First-principles data

RuTa₅, (010)-oriented film, about 14 Å thick ({110} on the underlying cubic axes), with Hf for the outermost Ta by r2SCAN meta-GGA => WF 4.65 eV
BaAuSbSe3 (P21/m), (010) surface, 8.1 Å film by HISS+SOC (remark: doubtful: this k-mesh is coarse for a metal) => CBM depth below vacuum 3.67 eV